Computed values

vdW-DF run on TiMo3 intermetallic (space group #225), +1% (111) biaxial strain finished: N(E) within ~0.2 eV of EF = 0.798 states/eV per atom, ⟨vF⟩ = 5.633 10⁵ m/s
optB86b-vdW run on PuSe2 (plutonium selenide) (space group #129), +1.5% (001) biaxial strain finished: N(E) within ~0.2 eV of EF = 1.967 states/eV per atom, near-EF spin polarization = 91.86 %, highest spin moment of any atom = 5.009 μ_B
optB88-vdW+SOC run on Be5Fe (space group F-43m), +3% uniaxial strain along [001], other dimensions held finished: N(E) within ~0.2 eV of EF = 0.547 states/eV per atom, highest spin moment of any atom = 1.293 μ_B, largest absolute orbital contribution to an atom's magnetic moment = 0.112 μ_B
PBEsol+D3(BJ) run on HgCd2S2Se (space group #107) finished: N(E) within ~0.2 eV of EF = 0.329 states/eV per atom
GGA-PBEsol run on ZnAu2Ga intermetallic (space group #194), at 2.5 GPa finished: N(E) within ~0.2 eV of EF = 0.193 states/eV per atom
HISS+SOC run on B2 RuAl finished: N(E) within ~0.2 eV of EF = 0.565 states/eV per atom, ⟨vF⟩ = 6.897 10⁵ m/s
r²SCAN run on SnSbSe2 (space group #11), -1% (001) biaxial strain finished: N(E) within ~0.2 eV of EF = 0.180 states/eV per atom, E_strain = 1.087 meV per atom, ⟨σ∥⟩ (tension positive) = -0.593 GPa
LDA run on Mg2LaNi (space group Cmcm) finished: N(E) within ~0.2 eV of EF = 0.623 states/eV per atom
WC run on TaTi2C (tantalum titanium carbide) (space group #65) finished: N(E) within ~0.2 eV of EF = 0.770 states/eV per atom, ⟨vF⟩ = 2.532 10⁵ m/s
optB86b-vdW run on ZrGa2-type TiAl2, +2.25% (100) biaxial strain, out-of-plane dimension fixed finished: N(E) within ~0.2 eV of EF = 0.452 states/eV per atom
r²SCAN run on Lu6In2O (lutetium indium oxide) (space group #225), +2% (001) biaxial strain, out-of-plane dimension fixed finished: N(E) within ~0.2 eV of EF = 0.909 states/eV per atom, E_strain = 7.705 meV per atom, ⟨σ∥⟩ (tension positive) = 3.065 GPa
GGA-PBEsol run on LaPdAl5 intermetallic (space group #123) finished: N(E) within ~0.2 eV of EF = 0.410 states/eV per atom, shear modulus (VRH average) = 56.54 GPa, modulus of elasticity (Hill average) = 139.1 GPa, elastic modulus C11 = 176.8 GPa, elastic modulus C12 = 32.08 GPa, elastic modulus C13 = 43.61 GPa
LAK run on NiAgCuAl intermetallic (space group #47), +3% (001) biaxial strain finished: N(E) within ~0.2 eV of EF = 0.419 states/eV per atom, ⟨vF⟩ = 5.974 10⁵ m/s
GGA-PBEsol run on La4AsSe3 (space group #166), at the lattice parameters of La4AsTe3 (remark: doubtful: the k-mesh, or the interpolation on it, may be too coarse) finished: N(E) within ~0.2 eV of EF = 0.564 states/eV per atom
LDA run on Mn4GaC2As (space group #187), at 4.5 GPa finished: N(E) within ~0.2 eV of EF = 0.825 states/eV per atom, near-EF spin polarization = -4.96 %, highest spin moment of any atom = 1.325 μ_B
r2SCAN+SOC run on Mo2NiCo intermetallic (space group #123) (remark: doubtful) finished: N(E) within ~0.2 eV of EF = 0.839 states/eV per atom
r2SCAN+rVV10 run on TiSe2 (space group R-3m) (remark: doubtful: the average over energy may be far from the value at the Fermi level itself, and can even change the other way) finished: N(E) within ~0.2 eV of EF = 0.222 states/eV per atom
HISS run on Pt4GeTe5 (space group #166), +1.2% (11-20) biaxial strain finished: N(E) within ~0.2 eV of EF = 0.383 states/eV per atom
r²SCAN run on Co4Al3Ge (cobalt aluminum germanide) (space group #47), uniaxial [001] strain of -3%, laterally clamped finished: N(E) within ~0.2 eV of EF = 0.375 states/eV per atom, near-EF spin polarization = 60.60 %, highest spin moment of any atom = 0.595 μ_B
WC run on Pt4Cu3 intermetallic (space group #146), uniaxial [1-100] strain of -1.5%, laterally clamped finished: N(E) within ~0.2 eV of EF = 0.808 states/eV per atom
AM05 run on LaFe2Pb intermetallic (space group #194) finished: N(E) within ~0.2 eV of EF = 0.926 states/eV per atom, near-EF spin polarization = -22.82 %, highest spin moment of any atom = 1.877 μ_B
r²SCAN run on Mo3Co3Cu intermetallic (space group #160), at 12 GPa finished: N(E) within ~0.2 eV of EF = 0.732 states/eV per atom, near-EF spin polarization = -18.70 %, highest spin moment of any atom = 1.650 μ_B
MS0 run on MnCoFe2 (space group P4/mmm) finished: N(E) within ~0.2 eV of EF = 0.695 states/eV per atom, ⟨vF⟩ = 3.187 10⁵ m/s, near-EF spin polarization = -17.94 %, highest spin moment of any atom = 2.664 μ_B
r²SCAN run on La2Li3AlSn4 intermetallic (space group #115) finished: N(E) within ~0.2 eV of EF = 0.099 states/eV per atom